Calculated properties

reaction NbBr5(g) + SiHCl3(g) → Nb(SiCl3)Br4(g) + HBr(g) by ωB97X-D3(BJ) (remark: an atom bridges the metal and another atom in the product) => Nb-Si distance (new bond, first product) 2.57 Å, Mayer bond order of the first product's new niobium–silicon bond 0.92, q_Hirshfeld(Nb) in product 1 0.51 e
gaseous Nb(SiMe3)Cl4⁻, doublet, anion of: tetrachloro(trimethylsilyl)niobium by ωB97X-D3(BJ) => niobium–silicon distance 2.571 Å, shortest centre–ligand Nb–Cl bond distance 2.332 Å, longest Nb(center)–Cl(ligand) distance 2.414 Å, minimum Cl-Nb-Cl angle 90 deg, largest Cl–Nb–Cl bond angle 177 deg, smallest Cl–Nb–Si bond angle 85 deg